Simulation summary

wurtzite GaN (P63mc), Fe on Ga's site next to Sc on Ga's site, charge +1, spin 2, about C1 symmetry, nucleus: Ga with 4 N at 1.93 to 2.01 Å, 3.15 Å from the atom with the most spin by PBEsol on HSE06 geometries -> nuclear quadrupole coupling constant (NQCC) of gallium-69 20.5 MHz, ∫(ρ↑ − ρ↓) dV over the atom's Voronoi cell 0.007 electrons
beta-Ga2O3, Os-on-Ga substitution, charge +2, spin 3/2, on the Ga site with 6 O at a mean 2.00 Å, about Cs symmetry, nucleus: Ga with 4 O at 1.81 to 1.90 Å, 3.41 Å from the atom with the most spin, mean of 2 alike by PBEsol on HSE06 geometries -> nuclear quadrupole coupling constant (NQCC) of gallium-69 26.1 MHz, ∫(ρ↑ − ρ↓) dV over the atom's Voronoi cell 0.010 electrons